{"compound": "a free-standing (110) film of 6 cation layers cut from tetragonal (P42/nmc) Hf0.5Zr0.5O2", "system": "indexed on a 3.6 × 3.6 × 5.2 Å cell, Hf and Zr in alternate planes, with 1 HCl taken up on each face per 26 Å² cell", "method": "r2SCAN+rVV10", "remark": "not checked against measurements; it may have no barrier to the lower form; only metastable", "mean cation Bader charge in cation layer 1 (counted from the surface, mean of both faces) [e]": 2.61, "mean cation Bader charge in cation layer 2 (counted from the surface, mean of both faces) [e]": 2.66, "mean cation Bader charge in cation layer 3 (counted from the surface, mean of both faces) [e]": 2.68}
{"compound": "vacuum-separated HfO2 (111) slab containing 5 cation layers and constructed from the monoclinic structure (space group P21/c)", "system": "6 H2O adsorbed on each surface per 49 Å² cell", "method": "r2SCAN+rVV10", "remark": "not checked against measurements", "mean cation Bader charge in cation layer 1 (counted from the surface, mean of both faces) [e]": 2.66, "mean cation Bader charge in cation layer 2 (counted from the surface, mean of both faces) [e]": 2.65, "mean cation Bader charge in cation layer 3 (counted from the surface, mean of both faces) [e]": 2.65}